{"compound": "hexagonal La2O3", "space_group": "P-3m1", "system": "Mn on La's site, charge +1, spin 3/2, about Cs symmetry, nucleus: La with 7 O at 2.37 to 2.70 Å, 3.91 Å from the atom with the most spin, mean of 2 alike", "method": "DFT-HSE06", "remark": "hardly checked against measurements for such a metal; this charge is never the stable one; the isotropic part lacks core polarization", "eigenvalue of the ¹³⁹La hyperfine interaction tensor with the smallest absolute value [MHz]": -0.15, "intermediate-magnitude principal value of the HFC tensor A(¹³⁹La) [MHz]": 0.27, "principal ¹³⁹La hyperfine coupling of largest magnitude [MHz]": 0.63}